First-principles data

Task: estimate the harmonic transition-state theory on rev-vdW-DF2 result for amidinate ligand loss Al(Me-amd)(CH$_3$)* → Al(CH$_3$)* + Me-amd* on mixed Al/Sc-terminated Al$_3$Sc(111) (Me-amd: N,N'-dimethylacetamidinate) (remark: this method missed its lab check on barriers; DFT didn't follow the whole path).
Answer: log10 of the forward rate constant in s⁻¹ (200 °C) 8.1, log10 of the forward rate constant in s⁻¹ (300 °C) 8.7, log10 of the forward rate constant in s⁻¹ (400 °C) 9.2 and log10 of the backward rate constant in s⁻¹ (300 °C, per site at unit coverages) 9.5

Q: What does LAK on r2SCAN geometries give for a Ga atom (neighbours O at 1.80, 1.84 and 1.87 Å; H at 1.72 Å; nearest metal In at 3.15 Å; 1.72 Å from the defect) at an O vacancy holding one H (charge -1; as H on metal; the missing O was bonded to 2 In, 1 Ga and 1 Zn; nearest metals Zn at 1.9 Å, Ga at 2.0 Å, In at 2.6 Å, In at 2.8 Å and Ga at 3.2 Å) in amorphous InGaZnO$_4$ with a low mass density of 5.53 g cm⁻³ (remark: such values missed their lab check; a learned potential made the glass; metals trap two of the electrons, and in HSE06 such forms are almost never as stable as charge +1)?
A: The quadrupole coupling C_Q of ⁷¹Ga is -23.7 MHz and the field-gradient asymmetry η is 0.63.